Relaxed structures from a DFT study of Hf on In's site next to a vacancy of O in In2O3 (Ia-3)

They can include metastable forms and reference structures, such as a clean host or a free molecule. Learned potentials proposed many of the starting structures, and made any amorphous part.

A periodic cell (HfIn63O95, charge +2, net moment 1 μB), relaxed in HSE06:
159
Lattice="0 -10.157 -10.157 0 -10.157 10.157 -10.157 0 10.157" pbc="T T T"
In -2.211 -10.147 -7.599
O -0.974 -11.574 -6.432
O -1.424 -8.814 -6.047
In -2.538 -12.359 -5.078
In -5.048 -10.158 -5.105
In -0.002 -10.164 -5.075
O -1.42 -13.889 -4.105
O -3.68 -8.802 -4.109
O -4.13 -11.568 -3.73
O -1.359 -11.132 -3.659
O -0.966 -6.491 -3.738
In -2.195 -15.231 -2.547
In -2.89 -10.156 -2.542
In -2.19 -5.079 -2.537
In -0.034 -17.753 -2.223
In -5.058 -12.734 -2.21
O -3.723 -14.269 -1.417
O -6.606 -11.139 -1.427
O -1.358 -9.178 -1.422
O -0.966 -13.823 -1.34
O -4.123 -8.744 -1.346
O -0.915 -3.594 -1.32
O -1.425 -16.584 -0.979
O -3.729 -11.507 -0.974
O -1.418 -6.404 -0.98
In -0.005 -15.245 0.004
In -2.545 -13.043 0.005
In -0.003 -10.157 -0.008
In -5.062 -10.139 0.019
In -2.533 -7.951 -0.001
In -2.548 -2.871 0.007
In -0.054 -20.254 0.061
In -7.498 -12.43 0.12
O -6.514 -8.821 0.947
O -3.655 -16.578 0.98
O -1.437 -11.499 0.967
O -3.656 -6.417 0.964
O -1.416 -1.328 0.973
O -0.985 -18.864 1.347
O -4.114 -13.815 1.345
O -8.796 -11.137 1.293
O -0.972 -8.736 1.34
O -4.107 -3.652 1.344
O -1.341 -14.265 1.425
O -6.013 -11.561 1.358
O -3.737 -9.174 1.423
O -6.418 -6.051 1.418
O -1.342 -4.1 1.407
In 0 -12.696 2.192
In -5.076 -7.607 2.196
In -0.014 -2.548 2.194
In -2.881 -15.234 2.54
In -2.195 -10.153 2.53
In -7.272 -10.146 2.541
In -2.885 -5.071 2.535
In -5.058 -12.702 2.906
In -10.154 -7.611 2.893
In -0.02 -7.601 2.867
In -5.088 -2.549 2.886
O -8.824 -9.205 3.632
O -1.348 -6.037 3.65
O -4.11 -16.658 3.737
O -1.34 -16.205 3.654
O -6.419 -14.265 3.66
O -9.181 -13.804 3.728
O -3.724 -11.124 3.658
O -6.053 -8.735 3.723
O -4.108 -6.495 3.73
O -6.42 -4.108 3.66
O -3.745 -0.982 3.656
O -0.947 -11.565 3.751
O -3.646 -13.894 4.11
O -6.498 -11.501 4.096
O -1.428 -8.797 4.101
O -8.73 -6.422 4.096
O -3.662 -3.733 4.112
In -2.534 -17.426 5.072
In -5.074 -15.231 5.074
In -7.616 -13.04 5.083
In -2.541 -12.347 5.068
In -5.076 -10.154 5.077
In -0.034 -10.113 5.07
In -7.617 -7.968 5.075
In -2.554 -7.263 5.071
In -5.077 -5.09 5.075
In -0.011 -5.059 5.067
In -7.6 -2.903 5.089
O -1.427 -13.891 6.047
O -6.504 -6.426 6.047
O -6.485 -16.611 6.051
O -8.74 -11.508 6.051
O -3.65 -8.817 6.051
O -6.047 -13.827 6.423
O -4.088 -11.581 6.421
O -9.184 -8.74 6.41
O -0.973 -6.501 6.401
O -6.052 -3.673 6.43
O -3.722 -16.19 6.493
O -8.814 -14.282 6.504
O -1.302 -11.113 6.501
O -6.418 -9.192 6.494
O -3.737 -6.05 6.5
O -8.814 -4.083 6.487
O -6.416 -19.369 6.565
In -0.046 -12.739 7.238
In -5.028 -17.726 7.284
In -10.155 -12.698 7.279
In -5.078 -7.622 7.272
In -7.276 -15.241 7.618
In -7.959 -10.16 7.617
In -2.889 -10.158 7.62
In -7.275 -5.095 7.614
In -5.078 -12.697 7.959
In -10.152 -7.619 7.952
O -8.809 -16.286 8.733
O -3.711 -14.256 8.738
O -6.419 -11.131 8.743
O -1.309 -9.187 8.726
O -8.812 -6.041 8.73
O -6.047 -16.654 8.81
O -9.187 -11.577 8.815
O -4.097 -8.737 8.817
O -6.047 -6.501 8.814
O -8.68 -19.133 9.101
O -6.5 -13.899 9.183
O -3.656 -11.493 9.188
O -8.74 -8.81 9.179
O -6.467 -3.732 9.186
In -7.603 -17.428 10.161
In -5.073 -15.226 10.158
In -7.621 -12.357 10.156
In -5.085 -10.16 10.166
In -2.563 -7.947 10.155
In -7.616 -7.281 10.156
In -10.151 -5.088 10.16
In -5.061 -5.1 10.159
O -8.737 -13.906 11.128
O -6.504 -8.817 11.148
O -8.728 -3.737 11.134
O -9.179 -16.683 11.482
O -6.06 -11.581 11.521
O -9.183 -6.497 11.496
O -8.824 -11.131 11.578
O -3.739 -9.184 11.585
O -6.421 -6.053 11.578
In -5.081 -7.618 12.358
In -7.956 -15.234 12.691
In -7.289 -10.168 12.697
In -7.954 -5.082 12.7
O -8.818 -9.188 13.841
O -9.178 -13.791 13.908
O -6.055 -8.742 13.919
O -8.751 -6.407 14.248
O -6.536 -11.489 14.31
In -10.154 -15.243 15.22
In -7.61 -7.906 15.17
O -8.665 -11.456 16.463
O -9.131 -8.722 16.583
Hf -7.872 -10.06 17.712

A periodic cell (HfIn63O95, charge +3), relaxed in HSE06:
159
Lattice="0 -10.157 -10.157 0 -10.157 10.157 -10.157 0 10.157" pbc="T T T"
In -2.196 -10.167 -7.603
In -0.003 -7.619 -7.272
O -0.969 -11.584 -6.414
O -1.442 -8.817 -6.049
In -2.526 -12.378 -5.075
In -0.003 -10.159 -5.069
O -1.412 -13.942 -4.092
O -3.741 -8.809 -4.106
O -4.121 -11.575 -3.733
O -1.359 -11.151 -3.655
O -0.966 -6.484 -3.743
In -2.201 -15.22 -2.532
In -2.889 -10.161 -2.537
In -2.194 -5.082 -2.531
In -5.025 -12.749 -2.205
In -0.083 -17.671 -2.051
O -6.4 -11.111 -1.491
O -3.729 -14.278 -1.41
O -1.363 -9.179 -1.421
O -4.137 -8.744 -1.353
O -0.969 -13.817 -1.337
O -0.971 -3.65 -1.319
O -3.681 -11.509 -0.97
O -1.42 -6.423 -0.976
O -1.469 -16.542 -0.935
In -2.543 -13.038 0.009
In -5.052 -10.154 0.023
In -0.003 -10.146 -0.006
In -2.541 -7.952 -0.005
In -5.071 -5.064 0.006
In -0.011 -5.102 0.012
In -2.557 -2.902 0.01
In -0.062 -0.071 0.004
In -7.613 -12.412 0.07
O -6.565 -8.827 0.898
O -3.653 -16.575 0.971
O -1.422 -11.496 0.957
O -3.662 -6.426 0.968
O -1.438 -1.372 0.986
O -0.944 -18.91 1.313
O -4.116 -13.811 1.341
O -6.063 -11.565 1.314
O -1.347 -14.259 1.428
O -8.829 -11.123 1.381
O -3.756 -9.171 1.417
O -0.981 -8.742 1.362
O -6.418 -6.049 1.418
O -1.346 -4.133 1.435
O -4.102 -3.668 1.352
In -5.09 -7.605 2.192
In -0.024 -2.567 2.219
In -2.888 -15.235 2.54
In -2.229 -10.174 2.502
In -7.3 -10.142 2.531
In -2.877 -5.098 2.551
In -5.092 -12.694 2.873
In -0.01 -7.618 2.89
In -5.069 -2.561 2.882
O -1.345 -16.205 3.65
O -3.749 -11.126 3.647
O -4.125 -16.658 3.735
O -6.426 -14.261 3.658
O -9.187 -13.832 3.744
O -1.025 -11.655 3.699
O -8.83 -9.181 3.656
O -6.068 -8.732 3.702
O -4.094 -6.519 3.738
O -1.333 -6.076 3.697
O -6.409 -4.114 3.66
O -3.733 -0.998 3.655
O -3.663 -13.893 4.094
O -6.513 -11.495 4.082
O -1.392 -8.862 4.112
O -8.739 -6.403 4.108
O -3.647 -3.751 4.119
In -0.055 -10.305 4.932
In -2.548 -17.427 5.07
In -10.137 -15.246 5.09
In -5.058 -15.204 5.078
In -0.009 -15.219 5.071
In -7.619 -13.032 5.078
In -2.584 -12.373 5.081
In -5.093 -10.152 5.063
In -7.623 -7.955 5.078
In -2.532 -7.309 5.077
In -5.06 -5.098 5.078
In -7.593 -2.9 5.069
In -5.051 -0.033 5.056
O -3.657 -8.825 6.043
O -6.463 -16.571 6.052
O -1.428 -13.876 6.06
O -8.742 -11.508 6.061
O -6.489 -6.415 6.051
O -6.046 -13.804 6.422
O -4.094 -11.574 6.417
O -9.187 -8.738 6.419
O -0.84 -6.656 6.402
O -6.041 -3.665 6.424
O -6.647 -19.312 6.467
O -3.721 -16.2 6.494
O -8.81 -14.279 6.51
O -1.295 -11.103 6.489
O -6.419 -9.181 6.487
O -3.679 -6.07 6.498
O -8.807 -4.004 6.503
In -5.054 -17.729 7.289
In -10.147 -12.697 7.289
In -0.044 -12.71 7.303
In -5.076 -7.619 7.276
In -7.267 -15.202 7.628
In -7.957 -10.152 7.618
In -2.889 -10.153 7.607
In -7.277 -5.072 7.617
In -5.074 -12.688 7.964
In -10.156 -7.614 7.951
O -3.736 -14.264 8.734
O -6.413 -11.119 8.74
O -1.297 -9.19 8.732
O -8.813 -6.031 8.73
O -8.672 -18.966 8.769
O -6.056 -16.632 8.8
O -8.818 -16.197 8.773
O -9.179 -11.576 8.834
O -4.083 -8.733 8.813
O -6.045 -6.487 8.811
O -9.132 -1.419 8.805
O -6.498 -13.883 9.194
O -3.638 -11.494 9.179
O -8.744 -8.805 9.182
O -6.491 -3.701 9.183
In -7.593 -17.391 10.142
In -7.617 -7.277 10.15
In -10.156 -15.201 10.193
In -7.611 -12.34 10.161
In -5.073 -10.164 10.156
In -2.559 -7.972 10.18
In -5.082 -5.08 10.164
O -8.721 -13.886 11.146
O -6.499 -8.817 11.137
O -8.756 -3.75 11.147
O -9.181 -16.681 11.479
O -6.049 -11.584 11.514
O -9.183 -6.517 11.514
O -8.828 -11.098 11.621
O -3.722 -9.198 11.577
O -6.424 -6.052 11.575
In -10.152 -12.711 12.328
In -5.052 -7.61 12.315
In -7.951 -15.24 12.707
In -7.261 -10.179 12.694
In -7.955 -5.072 12.689
O -5.982 -8.778 13.849
O -9.175 -13.782 13.911
O -8.781 -9.177 13.999
O -6.513 -11.501 14.294
O -8.714 -6.434 14.26
In -7.418 -7.854 15.052
O -8.698 -11.296 16.275
Hf -7.844 -10.275 17.827

A periodic cell (HfIn63O95, charge +2, net moment 1 μB), relaxed in HSE06:
159
Lattice="0 -10.157 -10.157 0 -10.157 10.157 -10.157 0 10.157" pbc="T T T"
In -2.196 -10.162 -7.611
In -0.001 -7.619 -7.273
O -0.973 -11.579 -6.421
O -1.438 -8.816 -6.048
In -2.534 -12.365 -5.08
In -0.003 -10.158 -5.073
O -1.418 -13.912 -4.101
O -3.73 -8.808 -4.107
O -4.124 -11.571 -3.735
O -1.359 -11.138 -3.659
O -0.967 -6.492 -3.741
In -2.191 -15.237 -2.544
In -2.89 -10.16 -2.539
In -2.196 -5.084 -2.534
In -0.047 -17.734 -2.162
In -5.029 -12.746 -2.208
O -6.417 -11.103 -1.489
O -3.723 -14.283 -1.417
O -1.36 -9.183 -1.422
O -4.131 -8.747 -1.351
O -0.967 -13.825 -1.342
O -0.973 -3.657 -1.325
O -1.427 -16.581 -0.971
O -3.681 -11.513 -0.972
O -1.42 -6.426 -0.976
In -2.535 -13.046 0.004
In -5.049 -10.157 0.024
In -0.003 -10.152 -0.006
In -2.539 -7.956 -0.003
In -0.011 -5.099 0.009
In -2.555 -2.895 0.005
In -0.034 -0.046 0.007
In -7.611 -12.409 0.063
O -6.537 -8.826 0.923
O -3.647 -16.578 0.966
O -1.425 -11.502 0.966
O -3.663 -6.425 0.964
O -1.429 -1.362 0.975
O -0.948 -18.907 1.325
O -4.111 -13.814 1.339
O -6.056 -11.573 1.315
O -4.109 -3.663 1.346
O -1.341 -14.268 1.422
O -8.819 -11.128 1.392
O -3.745 -9.177 1.42
O -0.975 -8.741 1.351
O -6.421 -6.05 1.416
O -1.348 -4.121 1.426
In -5.089 -7.609 2.19
In -0.02 -2.558 2.209
In -2.882 -15.238 2.536
In -2.212 -10.168 2.518
In -7.289 -10.147 2.536
In -2.886 -5.088 2.542
In -5.082 -12.697 2.875
In -0.015 -7.61 2.883
In -5.076 -2.552 2.88
O -3.739 -11.131 3.648
O -4.115 -16.658 3.731
O -1.342 -16.207 3.652
O -6.422 -14.262 3.655
O -9.184 -13.818 3.737
O -0.986 -11.608 3.729
O -8.825 -9.184 3.655
O -6.061 -8.735 3.713
O -4.108 -6.506 3.732
O -1.342 -6.059 3.669
O -6.419 -4.107 3.658
O -3.738 -0.985 3.653
O -3.655 -13.894 4.096
O -6.504 -11.499 4.085
O -1.416 -8.831 4.103
O -8.738 -6.409 4.105
O -3.656 -3.741 4.112
In -0.055 -10.219 5.015
In -2.545 -17.429 5.071
In -10.152 -15.228 5.074
In -5.062 -15.215 5.074
In -0.005 -15.227 5.072
In -7.617 -13.035 5.077
In -2.564 -12.368 5.078
In -5.085 -10.155 5.067
In -7.622 -7.958 5.077
In -2.549 -7.288 5.07
In -5.074 -5.089 5.075
In -7.604 -2.888 5.072
In -5.063 -0.02 5.057
O -6.467 -16.583 6.047
O -3.656 -8.823 6.045
O -6.501 -6.416 6.05
O -1.426 -13.888 6.055
O -8.74 -11.505 6.054
O -6.048 -13.814 6.419
O -4.097 -11.578 6.416
O -9.187 -8.739 6.418
O -0.916 -6.565 6.396
O -6.048 -3.661 6.423
O -6.607 -19.333 6.503
O -3.723 -16.203 6.493
O -8.813 -14.274 6.503
O -1.31 -11.129 6.507
O -6.42 -9.184 6.49
O -3.712 -6.059 6.495
O -8.81 -4.029 6.5
In -5.059 -17.738 7.286
In -10.153 -12.696 7.281
In -0.035 -12.719 7.299
In -5.078 -7.619 7.274
In -7.275 -15.22 7.619
In -7.959 -10.155 7.616
In -2.89 -10.157 7.613
In -7.277 -5.074 7.615
In -5.079 -12.693 7.961
In -10.156 -7.617 7.954
O -8.815 -16.232 8.747
O -3.737 -14.266 8.733
O -6.419 -11.124 8.739
O -1.303 -9.203 8.733
O -8.814 -6.034 8.729
O -6.053 -16.642 8.803
O -9.185 -11.576 8.823
O -4.089 -8.734 8.812
O -6.048 -6.489 8.81
O -9.132 -1.436 8.806
O -8.665 -19.016 8.927
O -6.505 -13.889 9.186
O -3.651 -11.498 9.182
O -8.741 -8.807 9.182
O -6.485 -3.704 9.182
In -7.601 -17.412 10.144
In -10.155 -15.229 10.17
In -5.077 -15.226 10.158
In -7.617 -12.347 10.158
In -5.076 -10.161 10.156
In -2.542 -7.969 10.165
In -7.617 -7.276 10.151
In -5.075 -5.085 10.159
O -8.731 -13.893 11.137
O -6.498 -8.814 11.137
O -8.752 -3.752 11.142
O -9.178 -16.681 11.482
O -6.053 -11.58 11.51
O -9.182 -6.512 11.505
O -8.825 -11.11 11.602
O -3.724 -9.192 11.575
O -6.42 -6.051 11.573
In -10.155 -12.705 12.34
In -5.059 -7.613 12.327
In -7.957 -15.238 12.699
In -7.273 -10.169 12.693
In -7.955 -5.076 12.69
O -9.179 -13.789 13.907
O -8.797 -9.178 13.94
O -6.013 -8.754 13.875
O -6.515 -11.495 14.286
O -8.729 -6.422 14.256
In -7.498 -7.886 15.113
O -8.68 -11.34 16.288
Hf -7.873 -10.256 17.835

A periodic cell (HfIn63O95, charge +1), relaxed in HSE06:
159
Lattice="0 -10.157 -10.157 0 -10.157 10.157 -10.157 0 10.157" pbc="T T T"
In -2.188 -10.155 -7.622
In -0.003 -7.618 -7.28
O -0.967 -11.575 -6.424
O -1.425 -8.807 -6.061
In -2.536 -12.355 -5.084
In -5.046 -10.155 -5.108
In -0.002 -10.159 -5.079
O -1.421 -13.888 -4.107
O -3.675 -8.799 -4.111
O -4.123 -11.566 -3.735
O -1.355 -11.128 -3.661
O -0.963 -6.485 -3.734
In -2.196 -15.232 -2.545
In -2.891 -10.158 -2.542
In -2.184 -5.064 -2.531
In -0.024 -17.75 -2.217
In -5.061 -12.725 -2.208
In -0.002 -7.621 -2.198
O -6.552 -11.109 -1.466
O -3.724 -14.268 -1.417
O -1.357 -9.194 -1.421
O -0.967 -13.816 -1.344
O -4.127 -8.75 -1.347
O -0.984 -3.674 -1.285
O -1.421 -16.574 -0.974
O -3.714 -11.51 -0.974
O -1.426 -6.437 -0.973
In -5.066 -15.246 0.004
In -0.001 -15.238 0.002
In -2.541 -13.043 0.002
In -7.602 -12.396 0.033
In -5.079 -10.156 0.014
In -0.003 -10.159 -0.005
In -2.544 -7.967 0.001
In -0.014 -5.108 0.02
In -2.566 -2.896 0.015
O -3.646 -16.578 0.975
O -1.432 -11.501 0.965
O -6.518 -8.826 0.952
O -3.667 -6.429 0.969
O -1.44 -1.363 0.98
O -0.945 -18.92 1.309
O -4.106 -13.814 1.348
O -6.054 -11.586 1.324
O -8.819 -11.142 1.347
O -0.978 -8.743 1.344
O -4.123 -3.668 1.349
O -1.339 -14.263 1.421
O -3.745 -9.19 1.421
O -6.43 -6.059 1.42
O -1.351 -4.12 1.444
In -5.085 -7.618 2.195
In -0.016 -2.556 2.199
In -2.875 -15.232 2.544
In -7.288 -10.161 2.533
In -2.198 -10.161 2.536
In -2.896 -5.084 2.545
In -5.065 -12.696 2.89
In -0.017 -7.61 2.874
In -5.085 -2.546 2.886
O -8.821 -9.193 3.645
O -3.731 -0.976 3.649
O -4.105 -16.656 3.736
O -1.333 -16.192 3.663
O -6.413 -14.266 3.659
O -9.18 -13.809 3.736
O -0.952 -11.569 3.739
O -3.726 -11.132 3.66
O -6.059 -8.742 3.722
O -4.117 -6.501 3.734
O -1.351 -6.05 3.66
O -6.425 -4.107 3.662
O -3.636 -13.889 4.117
O -6.499 -11.504 4.091
O -1.424 -8.805 4.105
O -8.744 -6.413 4.109
O -3.664 -3.734 4.114
In -2.525 -17.418 5.074
In -5.066 -15.226 5.075
In -7.615 -13.042 5.079
In -2.514 -12.354 5.094
In -5.079 -10.158 5.073
In -0.014 -10.133 5.063
In -7.624 -7.961 5.074
In -2.552 -7.27 5.075
In -5.083 -5.085 5.079
In -0.01 -5.065 5.069
In -7.608 -2.881 5.091
O -6.48 -16.606 6.048
O -8.738 -11.507 6.049
O -3.664 -8.812 6.045
O -1.383 -13.847 6.11
O -6.511 -6.42 6.052
O -6.05 -13.825 6.421
O -4.095 -11.58 6.421
O -9.191 -8.741 6.417
O -0.974 -6.497 6.407
O -6.045 -3.663 6.425
O -3.718 -16.189 6.495
O -8.815 -14.28 6.504
O -1.304 -11.095 6.497
O -6.424 -9.188 6.492
O -3.738 -6.049 6.501
O -8.809 -4.035 6.519
O -6.428 -19.37 6.553
In -5.034 -17.734 7.281
In -10.155 -12.696 7.274
In -5.085 -7.618 7.274
In -7.276 -15.241 7.616
In -7.961 -10.159 7.616
In -2.888 -10.154 7.608
In -7.285 -5.074 7.62
In -5.079 -12.697 7.96
O -8.812 -16.263 8.737
O -3.747 -14.268 8.738
O -6.421 -11.13 8.738
O -1.327 -9.164 8.706
O -8.816 -6.046 8.736
O -6.054 -16.661 8.809
O -9.187 -11.578 8.813
O -4.1 -8.734 8.814
O -6.05 -6.491 8.814
O -8.665 -19.091 9.082
O -6.512 -13.899 9.182
O -3.654 -11.497 9.185
O -8.739 -8.814 9.184
O -6.472 -3.718 9.187
In -0.05 -10.217 10.105
In -7.616 -17.439 10.157
In -5.088 -15.237 10.159
In -7.62 -12.355 10.155
In -5.076 -10.158 10.158
In -2.537 -7.959 10.158
In -7.615 -7.278 10.153
O -8.736 -13.902 11.132
O -6.495 -8.814 11.14
O -8.742 -3.751 11.136
O -9.185 -16.677 11.486
O -6.052 -11.579 11.507
O -9.181 -6.512 11.501
O -8.818 -11.129 11.576
O -3.729 -9.181 11.581
O -6.418 -6.052 11.578
In -10.155 -12.697 12.349
In -5.071 -7.616 12.351
In -7.964 -15.238 12.703
In -7.278 -10.163 12.691
In -7.954 -5.078 12.696
O -8.812 -9.181 13.825
O -9.176 -13.789 13.908
O -6.048 -8.736 13.911
O -6.507 -11.492 14.281
O -8.746 -6.406 14.251
In -7.608 -7.914 15.177
In -10.154 -15.201 15.257
O -8.626 -11.393 16.318
O -9.133 -8.709 16.581
In -10.131 -12.633 17.589
Hf -7.899 -10.084 17.706
